DFT results

r²SCAN gives the chromium niobium sulfide Cr3NbS8 (R-3m, rhombohedral) a ρλ along the worst axis of 51.5 ×10⁻¹⁶ Ω m² and a current spin polarisation P of 59 %.
r²SCAN predicts that Sc2Ru5SiB2 (P4/mbm, tetragonal) has a reflection dip wavelength λ_dip of 520 nm and a reflectivity at the dip of 38 %.